DFT results

Calculations on AsCoO6Sb (space group #163) with r2SCAN+U yield an elastic stiffness C11 of 345 GPa, an elastic stiffness C12 of 164 GPa, an elastic stiffness C13 of 75.4 GPa, an elastic stiffness C33 of 185 GPa, an elastic stiffness C44 of 56.7 GPa and an elastic stiffness C15 of -7.4 GPa.
With r²SCAN, we obtain for Zr2Co2Si (space group C2/c) an elastic stiffness C46 of 18.4 GPa.
Calculations on C12H34Cl2N4O2P2Pt (space group #2) with r2SCAN+rVV10 yield an elastic stiffness C11 of 18.0 GPa, an elastic stiffness C12 of 9.3 GPa, an elastic stiffness C13 of 9.2 GPa, an elastic stiffness C22 of 20.4 GPa, an elastic stiffness C23 of 13.0 GPa and an elastic stiffness C33 of 24.9 GPa.
Calculations on Ga2Te3 (space group #9) with r2SCAN+rVV10 yield an elastic stiffness C46 of -6.7 GPa.
With r²SCAN, we obtain for Sr2GaSi (space group P21/m) an elastic stiffness C46 of 4.0 GPa.
With r²SCAN, we obtain for Sc2Zn3Zr (space group #123) an elastic stiffness C11 of 125 GPa, an elastic stiffness C12 of 74.5 GPa, an elastic stiffness C13 of 73.6 GPa, an elastic stiffness C33 of 129 GPa, an elastic stiffness C44 of 78.3 GPa and an elastic stiffness C66 of 73.7 GPa.
With r²SCAN, we obtain for P3Sr (space group #12) an elastic stiffness C44 of 9.1 GPa, an elastic stiffness C55 of 38.1 GPa, an elastic stiffness C66 of 43.7 GPa, an elastic stiffness C15 of -6.4 GPa, an elastic stiffness C25 of 4.5 GPa and an elastic stiffness C35 of 9.3 GPa.
With r²SCAN, we obtain for CSc6Se5 (space group #12) an elastic stiffness C11 of 159 GPa, an elastic stiffness C12 of 49.7 GPa, an elastic stiffness C13 of 57.1 GPa, an elastic stiffness C22 of 151 GPa, an elastic stiffness C23 of 54.3 GPa and an elastic stiffness C33 of 156 GPa.
Calculations on BCsFeO11P3 (space group #62) with r2SCAN+U yield an elastic stiffness C44 of 37.7 GPa, an elastic stiffness C55 of 52.6 GPa and an elastic stiffness C66 of 41.8 GPa.
Calculations on CuO5S2 (space group #15) with r2SCAN+rVV10 yield an elastic stiffness C46 of -5.5 GPa.
Calculations on C2FeN2Sr2 (space group #72) with r²SCAN yield an elastic stiffness C11 of 207 GPa, an elastic stiffness C12 of 90.5 GPa, an elastic stiffness C13 of 57.0 GPa, an elastic stiffness C22 of 126 GPa, an elastic stiffness C23 of 31.5 GPa and an elastic stiffness C33 of 295 GPa.
Calculations on AgBaSeTe2Y (space group #63) with r2SCAN+rVV10 yield an elastic stiffness C11 of 82.7 GPa, an elastic stiffness C12 of 30.9 GPa, an elastic stiffness C13 of 25.3 GPa, an elastic stiffness C22 of 66.4 GPa, an elastic stiffness C23 of 29.5 GPa and an elastic stiffness C33 of 90.5 GPa.
With r2SCAN+U, we obtain for Cr2P2O7 (space group C2/m) an elastic stiffness C46 of 40.3 GPa.
With r2SCAN+rVV10, we obtain for TlC6OF5 (space group P-1) an elastic stiffness C24 of -7.9 GPa, an elastic stiffness C25 of -3.3 GPa, an elastic stiffness C26 of 6.9 GPa, an elastic stiffness C34 of -3.3 GPa, an elastic stiffness C35 of 7.5 GPa and an elastic stiffness C36 of 1.8 GPa.
With r2SCAN+rVV10, we obtain for AsIn3Se3 (space group #8) an elastic stiffness C11 of 63.7 GPa, an elastic stiffness C12 of 12.4 GPa, an elastic stiffness C13 of 17.6 GPa, an elastic stiffness C22 of 74.3 GPa, an elastic stiffness C23 of 23.3 GPa and an elastic stiffness C33 of 57.4 GPa.
With r²SCAN, we obtain for Cu2GaMg2 (space group #71) an elastic stiffness C11 of 159 GPa, an elastic stiffness C12 of 78.6 GPa, an elastic stiffness C13 of 40.4 GPa, an elastic stiffness C22 of 157 GPa, an elastic stiffness C23 of 40.7 GPa and an elastic stiffness C33 of 111 GPa.
Calculations on NiO6P2 (space group #15) with r2SCAN+U yield an elastic stiffness C46 of -14.3 GPa.
Calculations on GaSc3Zn2 (space group #164) with r²SCAN yield an elastic stiffness C11 of 173 GPa, an elastic stiffness C12 of 49.3 GPa, an elastic stiffness C13 of 30.6 GPa, an elastic stiffness C33 of 186 GPa, an elastic stiffness C44 of 42.6 GPa and an elastic stiffness C14 of 25.1 GPa.
Calculations on Mg2O8Ta2V (space group #15) with r2SCAN+U yield an elastic stiffness C46 of -3.1 GPa.
With r²SCAN, we obtain for BaGeRhSn2 (space group #107) an elastic stiffness C11 of 106 GPa, an elastic stiffness C12 of 50.3 GPa, an elastic stiffness C13 of 51.2 GPa, an elastic stiffness C33 of 117 GPa, an elastic stiffness C44 of 33.0 GPa and an elastic stiffness C66 of 37.3 GPa.
Calculations on AgBiZr6 (space group #69) with r²SCAN yield an elastic stiffness C44 of 61.7 GPa, an elastic stiffness C55 of 42.1 GPa and an elastic stiffness C66 of 54.1 GPa.
With r²SCAN, we obtain for FeNi3 (space group #47) an elastic stiffness C11 of 364 GPa, an elastic stiffness C12 of 176 GPa, an elastic stiffness C13 of 79.9 GPa, an elastic stiffness C22 of 293 GPa, an elastic stiffness C23 of 172 GPa and an elastic stiffness C33 of 369 GPa.
Calculations on SSc6Se3Si2 (space group #12) with r²SCAN yield an elastic stiffness C11 of 186 GPa, an elastic stiffness C12 of 34.4 GPa, an elastic stiffness C13 of 36.7 GPa, an elastic stiffness C22 of 155 GPa, an elastic stiffness C23 of 66.8 GPa and an elastic stiffness C33 of 153 GPa.
Calculations on OScTi (space group #129) with r²SCAN yield an elastic stiffness C11 of 226 GPa, an elastic stiffness C12 of 87.0 GPa, an elastic stiffness C13 of 123 GPa, an elastic stiffness C33 of 220 GPa, an elastic stiffness C44 of 98.7 GPa and an elastic stiffness C66 of 83.6 GPa.